First-principles data

Formula	System	Method	Remark	Result
(111) face of bare nickel	ordered monolayer of the thiol C6H6S (R-SH → RS* + ½ H2, R = phenyl), packing density 4.81 molecules/nm², 2 per supercell	rev-vdW-DF2	this kind of calculation missed its lab check	coating thickness t (highest atom of the surface before coating to highest atom of the monolayer, H ignored) 5.8 angstrom
initially clean Si(100)-p(2×2) (asymmetric dimers) with 1.7 Br/nm² added	recoil ejection of SiBr from the surface, 16.93 eV of recoil energy imparted along the outward normal to the entire SiBr moiety, attached via 3 Si–Si bonds with its Si lying 2.08 Å beneath the topmost atom, 1.18 nm² simulation cell, 0 K, single run	r2SCAN molecular dynamics	-	SiBr displacement along the outward normal at t = 9.5 fs 0.52 angstrom; SiBr displacement along the outward normal at t = 19.47 fs 1.03 angstrom; SiBr displacement along the outward normal at t = 29.74 fs 1.53 angstrom; SiBr displacement along the outward normal at t = 40.39 fs 2.00 angstrom; SiBr displacement along the outward normal at t = 53.41 fs 2.56 angstrom; SiBr displacement along the outward normal at t = 65.24 fs 3.04 angstrom